Computed values

An O atom (bonded to 2 In and 1 Ga; 3.95 Å from the defect) at interstitial H (charge -1; as H on metal; nearest metals Zn at 1.7 Å, In at 1.8 Å, Zn at 2.9 Å, Ga at 3.2 Å and In at 3.4 Å) in amorphous InGaZnO4 generated with a cooling rate of 270 K/ps was studied in LAK on r²SCAN geometries (remark: such values missed their lab check; a learned potential made the glass; usually not the lowest form at this charge; includes a lasting rearrangement of the glass), where its nuclear quadrupole coupling constant C_Q of ¹⁷O equals 4.40 MHz.